Within PET-OMat-S (machine-learned potential), KCoGaF6 (space group P312) (remark: without LO-TO splitting) is found to have a highest phonon wavenumber at q = 0 (without LO–TO splitting) of 481 1/cm.

Within r2SCAN, VCo2Pb (space group Fm-3m) (remark: without LO-TO splitting) is found to have a highest phonon wavenumber at q = 0 (without LO–TO splitting) of 201 1/cm.

Cd1 Ni8 (space group I4/mmm, no. 139) was studied in MACE-MPA-0 (machine-learned potential) (remark: without LO-TO splitting), where its highest phonon wavenumber at q = 0 (without LO–TO splitting) equals 249 1/cm.

Al3 Pd2 Sc1 (space group P6/mmm, no. 191) was studied in PET-OMat-S (machine-learned potential) (remark: without LO-TO splitting), where its highest phonon wavenumber at q = 0 (without LO–TO splitting) equals 482 1/cm.

Fe2 Ni9 Pb1 (space group P4/mmm, no. 123) was studied in MACE-MPA-0 (machine-learned potential) (remark: without LO-TO splitting), where its highest phonon wavenumber at q = 0 (without LO–TO splitting) equals 256 1/cm.

Within rVV10, C₂₀H₁₈F₂N₂O₄ (space group P1̄, no. 2) (at 0.5 GPa) (remark: without LO-TO splitting) is found to have a highest phonon wavenumber at q = 0 (without LO–TO splitting) of 3173 1/cm.

Within PBEsol, zincblende BeO (remark: without LO-TO splitting) is found to have a highest phonon wavenumber at q = 0 (without LO–TO splitting) of 719 1/cm. Experimentally, BeO (bromellite, P63mc) has a highest zone-centre phonon of 1097 cm⁻¹ (Raman).

LuAg2 (space group P6/mmm) was studied in HSE06 (remark: without LO-TO splitting), where its highest phonon wavenumber at q = 0 (without LO–TO splitting) equals 165 1/cm.

Ir2 Ni1 Sn1 (space group P4/mmm, no. 123) was studied in SevenNet-0 (machine-learned potential) (remark: without LO-TO splitting), where its highest phonon wavenumber at q = 0 (without LO–TO splitting) equals 165 1/cm.

Au1 Ca1 Sc1 (space group P6̄2m, no. 189) was studied in PBEsol (remark: without LO-TO splitting), where its highest phonon wavenumber at q = 0 (without LO–TO splitting) equals 271 1/cm.

Y2CoNi4Si3 (space group P-4m2) was studied in PET-OMat-S (machine-learned potential) (remark: without LO-TO splitting), where its highest phonon wavenumber at q = 0 (without LO–TO splitting) equals 364 1/cm.

Within PBEsol, Na1 S2 Sc1 (space group R3̄m, no. 166) ([112̄0] axis strained uniaxially by +3%) (remark: without LO-TO splitting) is found to have a highest phonon wavenumber at q = 0 (without LO–TO splitting) of 331 1/cm.